Compound & Space group & System & Theory & Nearest-neighbor distance of Zn in bulk, q = +2 [angstrom] & Löwdin partial charge of Zn in the bulk for the +2 charge state [e] \\
\hline
cubic gallium arsenide & #216 & Zn in an interstitial site at the Ga core of the perfect 60° dislocation, Burgers vector 1/2⟨110⟩, line along ⟨110⟩, glide plane (111), core structure: glide set, with a 5/7 ring and a single period, one defect per 16.0 Å of line & r²SCAN & 2.51 & 1.40 \\